Q: What does rVV10 give for Te_Se in monoclinic germanium diselenide (GeSe2) in #12 (site fraction 1/24)?
A: The substitution energy is 0.38 eV.

Q: What does r2SCAN meta-GGA give for In substituting for Al (site 1 of 3) in RhCo5Al6 in P4/mmm (1 in 24)?
A: The substitution energy is 2.15 eV.

Task: estimate the DFT (PBEsol) result for Zn_Pt in orthorhombic PtY2 in #62 (site fraction 1/8).
Answer: substitution energy 2.16 eV

Task: estimate the DFT (PBEsol) result for As substituting for O (4-fold site) in Zn3V2O8 in Cmce (1 in 16).
Answer: substitution energy 5.70 eV

Task: estimate the DFT (PBEsol) result for Zr_Ta (site 5 of 5) in monoclinic Ta5C2N3 in #8 (site fraction 1/15).
Answer: substitution energy 0.32 eV

Task: estimate the PET-OMAD-S (machine-learned potential) result for P_Ge (site 4 of 4) in triclinic Si5CGe4 in #1 (site fraction 1/12) (remark: doubtful: the cells may differ in a second way, such as a distortion that only some of them made, so their differences needn't come from the stated change).
Answer: substitution energy 0.04 eV

Task: estimate the PET-MAD-S 1.6 (machine-learned potential) result for Zn substituting for In in Au3InBi2 in C2/m (1 in 6).
Answer: substitution energy 0.40 eV

Q: What does HSE06 hybrid DFT give for Rb substituting for Ba in Ba2SrGa in P4/mmm (1 in 16) (remark: doubtful: it includes the strain energy of another functional's geometry)?
A: The substitution energy is 0.99 eV.

Task: estimate the HSE06 hybrid DFT result for Sb substituting for Te (site 2 of 2) in Ge4SeTe3 in Cm (1 in 9) (remark: doubtful: it includes the strain energy of another functional's geometry).
Answer: substitution energy 0.71 eV

Q: What does DFT (PBEsol) give for As_P in tetragonal SnHg2SiP4 in #82 (site fraction 1/16)?
A: The substitution energy is 0.14 eV.

Task: estimate the HSE06 hybrid DFT result for Ga substituting for Ge (4-fold site) in GeS in Amm2 (1 in 12) (remark: doubtful: it includes the strain energy of another functional's geometry).
Answer: substitution energy 0.07 eV

Q: What does r2SCAN meta-GGA give for Y_Th (8-fold site) in hexagonal Pb3Th5 in #193 (site fraction 1/20)?
A: The substitution energy is -0.32 eV.

Task: estimate the r2SCAN meta-GGA result for a substitutional vanadium impurity at the Nb site in trigonal niobium monosulfide (NbS) in #164 (site fraction 1/18).
Answer: substitution energy 0.32 eV

Task: estimate the DFT (PBEsol) result for Ge_Al (next to 8 Ni) in orthorhombic Al4CuNi3 in #47 (site fraction 1/16).
Answer: substitution energy 0.99 eV

Q: What does r2SCAN meta-GGA give for Te_Se in trigonal CoHf6Se2 in #157 (site fraction 1/6)?
A: The substitution energy is 0.86 eV.

Task: estimate the MACE-MPA-0 (machine-learned potential) result for In_Pd (next to 6 Pd and 8 Sc) in tetragonal Pd3RhSc4 in #123 (site fraction 1/12).
Answer: substitution energy 1.19 eV